{"compound": "bare TiN(100) slab", "system": "reaction Zr(NMe2)4 → C8H23N4Zr* + H* (by C-H scission, on the surface's metal atoms; Zr(NMe2)4 = tetrakis(dimethylamido)zirconium) at a full inhibitor layer of bis(dimethylamino)dimethylsilane (bound by SiMe2(NMe2)2 → SiC4H12N* + C2H6N*; 1.1 per nm²), less one molecule per cell,, supercell area of 1.78 nm²", "method": "r2SCAN+rVV10", "remark": "its electronic state is in doubt", "Bader charge of the reacting Ti atom at the transition state [e]": 1.80, "Bader charge of the reacting C atom at the transition state [e]": 0.17, "Bader charge of the reacting H atom at the transition state [e]": -0.34}